crystal	symmetry	system	theory	result
Pd2Ni2GeSi	P4mm	Au substitutional on Ni (AuNi), 1 in 8	r²SCAN	electronic DOS in a window of about ±0.4 eV centered on the Fermi energy 0.294 states/eV per atom
In4PAs3	R-3m	neutral P vacancy (VP), 32-atom cell	GGA-PBEsol	electronic DOS in a window of about ±0.4 eV centered on the Fermi energy 0.427 states/eV per atom
SrCaMg2Co2Ga4	P4/mmm	-	HISS	electronic DOS in a window of about ±0.4 eV centered on the Fermi energy 0.219 states/eV per atom; spin polarisation in the vicinity of the Fermi level 48.37 %; largest single-site spin moment (m_max) 1.292 μB
SrCa2Zn9	C2/m	Hg substituting for Zn (site 3 of 3), 1 in 27	HSE	electronic DOS in a window of about ±0.4 eV centered on the Fermi energy 0.364 states/eV per atom